First-principles data

* monoclinic ZrO2 (P21/c), interstitial F next to interstitial H, charge +1, spin 1/2, about C1 symmetry, nucleus: Zr with 7 O at 2.06 to 2.33 Å and 1 F at 2.25 Å, 2.23 Å from the atom with the most spin: r2SCAN on HSE06 geometries (remark: the isotropic part is numerically unsure by about 3 MHz; the isotropic part lacks core polarization; in a test radical the isotropic part was over 25% off the all-electron value) isotropic hyperfine parameter a for zirconium-91 3.68 MHz